hybrid DFT (HSE06) run on ordered Sr0.25Ca0.75Au [P3m1, no. 156] finished: calculated band gap = 0.00 eV
DFT (PBEsol) run on MnFe8Pt2Pd [Amm2, no. 38], strained +6.75% in shear between [001] and [010] (remark: not the ground state) finished: net moment = 2.10 μB/atom
PET-MAD-S 1.6 (machine-learned potential) run on Ta3Si [I-4, no. 82] finished: bulk modulus = 175 GPa
PET-OMat-S (machine-learned potential) run on NbNi2Rh3Al2 [P3m1, no. 156] finished: volume = 14.2 Å³/atom